We ran r2SCAN+rVV10 on a neutral Tc vacancy defect in lithium technetium fluoride LiTcF₆ (Fm3̄m) (32-atom supercell, elemental reference states) and found that its formation energy E_f is 17.66 eV.

We ran GGA-PBEsol on a (0001)-oriented intermetallic Pd₈AuSn₆ surface (R3̄) (10.9 Å thick film) and found that its WF is 4.53 eV.

When intermetallic Y₄RhNi (C2/c) is calculated with r²SCAN, the N(E) within ~0.4 eV of EF is 0.985 states/eV per atom.

When silver aluminium telluride (I4̄2d) is calculated with HSE, the computed E_gap is 2.10 eV. When AgAlTe2 (I-42d) is measured, the band gap is 2.27 eV (chalcopyrite, direct).

When SrCuGe (P213) is calculated with PBEsol+D3 (remark: doubtful: the average over energy may be far from the value at the Fermi level itself, and can even change the other way), the N(E) within ~0.4 eV of EF is 0.482 states/eV per atom.

We ran HSE on the (110) surface of Ba2SrCa (P4mm) (10.1 Å film) and found that its N(E) within ~0.2 eV of EF is 1.137 states/eV per atom.

When a (112̄0)-oriented Hg1 S3 Se1 Zn3 surface (R3m) (7.8 Å thick film) is calculated with HSE, the ionisation energy is 6.48 eV.

We ran HSE on a substitutional Ge impurity at the Te site in bismuth oxytelluride (I4/mmm) (substituted fraction x = 1/5) and found that its substitutional energy is 2.19 eV.

We ran HSE on intermetallic CeHg₃ (P6₃/mmc) and found that its total magnetic moment per atom is 0.28 μB/atom.

We ran GGA-PBEsol on a neutral Au-on-As antisite defect in As1 Au2 Ca2 Sb1 (P3m1) (supercell of 24 atoms) and found that its N(E) within ~0.4 eV of EF is 0.176 states/eV per atom.

We ran HSEsol on the (101) surface of CoGe2 (I4/mcm) (7.5 Å film) (remark: doubtful: it includes the strain energy of another functional's geometry) and found that its surface energy is 1.22 J m-2.

When a substitutional Y impurity at the Sn site in ilmenite cadmium metastannate (substituted fraction x = 1/8) is calculated with r²SCAN, the net spin magnetisation per cell is 1 μB and the highest spin moment of any atom is 0.103 μB.

We ran GGA-PBEsol on a substitutional Be impurity at the Mg site in magnesium platinum oxide MgPt₃O₆ (Cmmm) (substituted fraction x = 1/4) and found that its substitutional energy is 2.15 eV.

We ran HSE on Ga2 In3 P1 Sb4 (Imm2) (remark: doubtful) and found that its computed lowest direct bandgap is 0.241 eV.

We ran r²SCAN on the silver cadmium gallium oxide AgCd₂GaO₄ (I4̄2m) and found that its N(E) within ~0.2 eV of EF is 0.169 states/eV per atom.

When a (100)-oriented ordered MgS₀.₈Se₀.₂ surface (I4/mmm) (5.6 Å thick film) is calculated with rSCAN, the CBM depth below vacuum is 3.85 eV.